1. 4H-silicon carbide, rhenium atom occupying a silicon lattice site, 4H polytype, charge +2, spin 1/2, on the quasi-cubic site of Si, about C1 symmetry, nucleus: C with 3 Si at 1.92 to 1.96 Å and 1 Re at 1.95 Å, 1.95 Å from the atom with the most spin: r2SCAN on HSE06 geometries net spin on the atom (in its Voronoi cell) 0.027 electrons
2. monoclinic hafnium oxide (space group P2$_1$/c, no. 14), selenium atom occupying an oxygen lattice site, charge -1, spin 1/2, on the O site with 3 Hf at a mean 2.08 Å, about C1 symmetry, nucleus: Hf with 7 O at 2.04 to 2.26 Å, 6.71 Å from the atom with the most spin: r2SCAN on HSE06 geometries net spin on the atom (in its Voronoi cell) 0.003 electrons